Calculated properties

According to DFT (PBEsol), a monoclinic Sr2Sn3O8(1 1 0) slab (space group C2/m) (5.6 Å film) has a specific surface energy of 1.01 J/m2.
According to HSE12, the (100) surface of TiRh5Zn2 (space group I4/mmm) (5.9 Å film) has a calculated band gap of 0.00 eV.
At the r²SCAN+D3(BJ)-ATM level, In incorporated on the Sr sublattice in orthorhombic strontium zirconate (space group Pnma) (1 in 8) shows an energy of substitution of 5.41 eV.
According to DFT (PBEsol), a tetragonal palladium sulfide(1 0 1) slab (space group P4_2/mmc) (15.1 Å film) has a specific surface energy of 0.73 J/m2.